Simulation summary

RPBE gives Ru substituting for Ni at the Σ7 (321)[-111] symmetric tilt grain boundary in CsCl-type NiAl (1.09 solute atoms per nm²) (remark: not checked against measurements) a ΔE_seg, most stable site, referenced to the like site in bulk NiAl (negative for binding) of -0.08 eV.